SrCaAg intermetallic (I4mm)
functional: DFT-LDA
density of states N(E) averaged over approximately E$_{F}$ ± 0.2 eV: 0.793 states/eV per atom
mean Fermi velocity ⟨v$_{F}$⟩: 4.403 10⁵ m/s

CaCrO3, (001) film, about 8 Å thick
functional: MVS
remark: not the ground state
magnetic moment: 0.40 Bohr magnetons per atom

BeGeN$_{2}$ (0 1 0) (Pna2$_{1}$), 11.8 Å film
functional: vdW-DF2
remark: doubtful: it includes the strain energy of another functional's geometry
surface energy σ: 1.86 J m-2

calcium yttrium zirconium nitride (CaY$_{3}$Zr$_{2}$N$_{6}$) (C2/m), neutral nitrogen monovacancy ($\mathrm{V_{N}}$) (next to 2 Ca, 3 Y and 1 Zr), 36-atom cell, from the pure elements
functional: r²SCAN+SOC
remark: doubtful: it includes the strain energy of another functional's geometry
defect formation enthalpy ΔH$_{f}$: 3.87 eV

CaNbB4 (P6/mmm), (11-20) surface, 7.7 Å film
functional: DFT-LDA
remark: doubtful: it includes the strain energy of another functional's geometry
surface energy σ: 3.08 J m-2

MnPt$_{2}$Cu$_{5}$ intermetallic (Pbam), neutral manganese monovacancy ($\mathrm{V_{Mn}}$), 32-atom cell, from the pure elements
functional: HSE
remark: doubtful: it includes the strain energy of another functional's geometry
defect formation enthalpy ΔH$_{f}$: 2.14 eV

Mg$_{4}$RhCu$_{3}$ intermetallic (P4/mmm), neutral magnesium on the copper site ($\mathrm{Mg_{Cu}}$) (site 3 of 3), 32-atom cell
functional: HSE
density of states N(E) averaged over approximately E$_{F}$ ± 0.4 eV: 0.331 states/eV per atom

Sr$_{6}$Rh$_{2}$Ag intermetallic (P$\bar{3}$1m), (11$\bar{2}$0) slab, 14.7 Å film
functional: HSE
work function Φ: 2.41 eV

Y$_{5}$Pd$_{4}$In intermetallic (P4/mmm), (1 0 1) slab, 6.9 Å film
functional: rev-vdW-DF2
work function Φ: 3.99 eV

NiAs-type SnCu, substitutional platinum on the tin site ($\mathrm{Pt_{Sn}}$), 1 in 16
functional: mBEEF
remark: doubtful: it includes the strain energy of another functional's geometry
substitution energy: 0.62 eV

V4InAlC2 (P-6m2)
functional: HSEsol
density of states N(E) averaged over approximately E$_{F}$ ± 0.2 eV: 0.449 states/eV per atom

In2Ga3P5 (C2), neutral P vacancy (site 1 of 3), 30-atom cell, from the pure elements
functional: r²SCAN
defect formation enthalpy ΔH$_{f}$: 3.28 eV

SrCu$_{2}$In$_{5}$ intermetallic (C2/m), (0 0 1) slab, 8.1 Å film
functional: GGA-PBEsol
work function Φ: 4.16 eV

MgPtPd4 (Cmmm), (010) surface, 11.6 Å film
functional: GGA-PBEsol
work function Φ: 5.10 eV

platinum nickel silicide (PtNi$_{3}$Si$_{2}$) (P4mm), substitutional germanium on the silicon site ($\mathrm{Ge_{Si}}$) (next to 5 Ni and 4 Pt), 1 in 8
functional: r²SCAN
substitution energy: 0.81 eV

BaTiBi$_{3}$ intermetallic (P6$_{3}$/mmc)
functional: r²SCAN+rVV10
density of states N(E) averaged over approximately E$_{F}$ ± 0.4 eV: 0.583 states/eV per atom

reidite (ZrSiO$_{4}$), substitutional antimony on the silicon site ($\mathrm{Sb_{Si}}$), 1 in 8
functional: r²SCAN
net spin magnetic moment per cell: 1 μB
maximum spin magnetic moment on a single atom: 0.180 μB

francium nickel sulfide (Fr$_{2}$Ni$_{3}$S$_{4}$) (Fmmm), (1 1 0) slab, 5.1 Å film
functional: GGA-PBEsol
magnetic moment: 0.22 Bohr magnetons per atom

A15 Nb3Ge (Pm-3n), Li substituting for Ge, 1 in 8
functional: r²SCAN
substitution energy: 2.98 eV

beryllium zinc telluride (Be$_{2}$ZnTe$_{3}$) (Cc), substitutional aluminum on the zinc site ($\mathrm{Al_{Zn}}$), 1 in 6
functional: PET-OMat-S (machine-learned potential)
substitution energy: 0.84 eV

Pt2NiAgCu8 (P2/m), neutral Cu vacancy (site 3 of 5), 24-atom cell, from the pure elements
functional: HSE
remark: doubtful: it includes the strain energy of another functional's geometry
defect formation enthalpy ΔH$_{f}$: 1.44 eV

indium niobium oxide (InNbO$_{4}$) (P2/c), substitutional iridium on the niobium site ($\mathrm{Ir_{Nb}}$), 1 in 4
functional: r²SCAN
net spin magnetic moment per cell: 2 μB
maximum spin magnetic moment on a single atom: 0.922 μB

gold aluminum sulfide (AuAlS$_{2}$) (P4$_{2}$/m), (1 0 1) slab, 4.2 Å film
functional: r²SCAN
valence band maximum below the vacuum level: 5.90 eV

magnesium oxide (MgO), substitutional gold on the magnesium site ($\mathrm{Au_{Mg}}$), 1 in 16
functional: r²SCAN
unit cell dimension a: 4.248 angstrom
average bond length at the dopant site (6 nearest neighbors): 2.264 angstrom
volume change per atom: 3.827 %